First-principles data

Ti on W's site in amorphous W64B20N16, mean over sites | PBEsol on r2SCAN geometries (remark: not checked against measurements; a learned potential made the glass; some hops end in hardly any well; sites were chosen for an easy hop of the host's atom) | jump barrier into an adjacent tungsten vacancy: 0.39 eV | difference in vacancy-mediated diffusion activation energy from W self-diffusion, taken as barrier difference less vacancy binding energy: -0.68 eV
substitutional Bi on the W site in amorphous W39Si23N38, mean of the per-site values | r²SCAN (remark: not checked against measurements; a learned potential made the glass; some hops end in hardly any well; sites were chosen for an easy hop of the host's atom) | jump barrier into an adjacent tungsten vacancy: 1.45 eV